HSE06 run on FrLi2As [Pmmn], (010) facet, 7.0 Å film finished: γ_surf = 0.32 J/m^2
r2SCAN+rVV10 run on SrMg2Zn2 [I4/mmm], (100) facet, 6.6 Å film finished: γ_surf = 0.90 J/m^2
optPBE-vdW run on RhPt8Pd2 [C2/m], (001) facet, 17.8 Å film (remark: doubtful: it includes the strain energy of another functional's geometry) finished: γ_surf = 1.89 J/m^2
PET-OMat-S (machine-learned potential) run on BeZn3S4 [I-42m], (100) surface, 13.1 Å film finished: γ_surf = 1.20 J/m^2
GAM run on LaIrZn [P-6m2], (11-20) facet, 6.5 Å film finished: γ_surf = 0.91 J/m^2
HSE06 run on MgY4Te5 [I4/m], (100) facet, 9.6 Å film (remark: doubtful: it includes the strain energy of another functional's geometry) finished: γ_surf = 0.46 J/m^2
PBEsol run on Ni6SbTe2 [I4mm], (100) facet, 7.5 Å film finished: γ_surf = 1.19 J/m^2
r2SCAN+SOC run on AgPSe [Pnma], (100) facet, 18.4 Å film finished: γ_surf = 0.22 J/m^2
SevenNet-l3i5 (machine-learned potential) run on ScPdSi [Pnma], (001) facet, 11.2 Å film finished: γ_surf = 1.59 J/m^2
PET-OMAD-S (machine-learned potential) run on WRh2 [Pnma], (010) facet, 8.7 Å film finished: γ_surf = 2.57 J/m^2
SevenNet-0 (machine-learned potential) run on CdTe [Pnma], (010) facet, 9.5 Å film finished: γ_surf = 0.12 J/m^2
vdW-DF-cx run on InCu3O2 [Cmce], (110) facet, 9.2 Å film (remark: doubtful: it includes the strain energy of another functional's geometry) finished: γ_surf = 0.72 J/m^2